Compound & System & Functional & Remark & Result \\
\hline
fluorinated monoclinic HfO2(001), with 7.6 bridging F per nm² & recoil ejection of HfF2 from the surface, kick along the outward normal to the group HfF2 as a whole with ligands that it shared with its neighbours, which has 4 Hf-O and 2 F-Hf bonds to the surface and whose Hf lies 1.13 Å below the highest atom, 1.06 nm² cell at 0 K, one trajectory after a recoil of 15.49 eV & r2SCAN molecular dynamics & may be off, as the trajectory didn't conserve energy well & ejection angle from the surface normal as the HfF2O clears the surface 51 °; lateral kinetic energy of HfF2O as it clears the surface 0.79 eV; kinetic part of the HfF2O rovibrational energy at escape 0.82 eV; slab kinetic energy as HfF2O clears the surface 3.13 eV; largest displacement of any substrate atom when the HfF2O fragment breaks free of the surface 0.67 Å \\
rearranged form of amorphous InGaZnO4 with OH, then modified (OH replaced by Br: 5.2 per nm²) & recoil ejection of GaBr from the surface, kick along the outward normal to the group GaBr as a whole with ligands that it shared with its neighbours, which has 4 Ga-O and 1 Br-In bonds to the surface and whose Ga lies 2.33 Å below the highest atom, 1.16 nm² cell at 0 K, one trajectory after a recoil of 16.91 eV & r2SCAN molecular dynamics & a learned potential made the glass & ejection angle from the surface normal as the GaBrO clears the surface 9 °; lateral kinetic energy of GaBrO as it clears the surface 0.02 eV; kinetic part of the GaBrO rovibrational energy at escape 1.36 eV; slab kinetic energy as GaBrO clears the surface 3.70 eV; largest displacement of any substrate atom when the GaBrO fragment breaks free of the surface 1.98 Å \\